Computed values

crystal  symmetry  system  method  remark  result  observed
La4N2O3  P-6m2  -  PBE  -  lattice parameter a 7.312 Å; c-axis lattice parameter 3.560 Å; ρ 6.364 g/cm^3; average distance from each atom to its closest neighbor 2.447 Å  -
Janus SnSSe  P3m1  -1.6% biaxial strain in the (0001) plane  PBE+D3  -  volume 24.3 Å^3/atom  -
hexagonal Pt6TaGeSi  P-6, #174  -  PBEsol  -  lattice parameter a 6.944 Å; c-axis lattice parameter 3.322 Å; ρ 17.38 g/cm^3; average distance from each atom to its closest neighbor 2.511 Å  -
monoclinic Mn3Ni2Ga7  C2/c, #15  -  PBE  -  total magnetic moment per atom 0.00 Bohr magnetons per atom  -
cubic Ta3SiGe4  P-43m, #215  -  rev-vdW-DF2  -  ΔEf 0.92 eV/atom  -
monoclinic VSnSe4  P2/m, #10  -4.5% uniaxial strain along [010]  rVV10  -  lattice parameter a 5.998 Å; unit cell dimension b 3.459 Å; c-axis lattice parameter 6.891 Å; ρ 5.651 g/cm^3; average distance from each atom to its closest neighbor 2.574 Å; minimum first-shell distance around V 2.530 Å  -
cubic NaSrIn3P4  P-43m, #215  -  PBEsol  without LO-TO splitting  ω_max(Γ) 362 cm⁻¹  -
hexagonal CuMgO2  P-6m2, #187  -  PBEsol  -  ρ 4.603 g/cm^3; average distance from each atom to its closest neighbor 2.016 Å; lattice parameter a 3.492 Å; c-axis lattice parameter 4.094 Å; mean distance d_avg of the 4 nearest atoms from the Mg site 2.024 Å  -
ZrMoN2  C2/m  -0.8% biaxial strain in the (001) plane  PBEsol  -  energy difference ΔE with respect to the unstrained lattice 1.871 meV per atom; ⟨σ∥⟩ (tension positive) -3.456 GPa  -
InAlN2  P3m1  -  PBE  -  volume 13.4 Å^3/atom  -
galena (lead sulfide)  Fm-3m, #225  -0.5% biaxial strain in the (001) plane  PET-OMat-S (machine-learned potential)  -  energy difference ΔE with respect to the unstrained lattice 0.571 meV per atom; ⟨σ∥⟩ (tension positive) -0.684 GPa  -
rhombohedral InGaAl2O6  R3, #146  +3% uniaxial strain along [11-20], other dimensions held  HSE06@PBE  -  calculated band-gap energy 4.46 eV  -
orthorhombic Cs2Pb2ClBr5  Fmm2, #42  -2.4% biaxial strain in the (010) plane  PBEsol  -  electron effective mass 0.23 m0  -
trigonal MoRe  P3m1, #156  at 8 GPa  PBE  -  volume 15.1 Å^3/atom  -
monoclinic GeSn2S3Se3  Cm, #8  on the lattice of ZrSn2S3Se3  HSE06  -  calculated band-gap energy 1.39 eV  -
Mn5Si3-type Y5Si3  -  -1.5% uniaxial strain along [0001], other dimensions held  r2SCAN  -  DOS within ~0.4 eV of EF 0.558 states/eV per atom; energy difference ΔE with respect to the unstrained lattice 2.198 meV per atom; σ (uniaxial, tension positive) -1.944 GPa  -
monoclinic SnGeSi4N8  Pm, #6  +1.6% biaxial strain in the (001) plane  PBE  -  calculated band-gap energy 2.49 eV  -
trigonal K2PdC2  P-3m1, #164  -1.5% biaxial strain in the (10-10) plane  PBEsol  doubtful  directional harmonic mean hole mass ⟨1/mh*⟩⁻¹ 0.673 m0  -
monoclinic Zn2SSe  Cm, #8  -  r2SCAN  -  lattice parameter a 14.48 Å; unit cell dimension b 3.904 Å; c-axis lattice parameter 9.317 Å; ρ 4.752 g/cm^3; average distance from each atom to its closest neighbor 2.372 Å; β angle of the conventional unit cell 105.7 °  -
rhombohedral In2Ga2SbAs3  R3m, #160  -  r²SCAN+SOC  doubtful: it includes the strain energy of another functional's geometry  ΔEf -0.31 eV/atom  -
monoclinic VSnS4  P2/m, #10  +1.6% uniaxial strain along [001], other dimensions held  LDA  -  total magnetic moment per atom 0.10 Bohr magnetons per atom  -
rock-salt NaCl  Fm-3m  on the lattice of AgCl  PBEsol  -  compression modulus 38 GPa  unstrained NaCl (halite, Fm-3m): bulk modulus = 24.7 GPa (298 K, adiabatic, Voigt-Reuss-Hill average)
InScN2  C2/m  -  PBE  -  calculated Eg (direct) 1.359 eV  -
trigonal W2SSe3  P3m1, #156  -  PBE+D3(BJ)  -  lattice parameter a 3.245 Å; c-axis lattice parameter 12.61 Å; ρ 9.188 g/cm^3; average distance from each atom to its closest neighbor 2.493 Å  -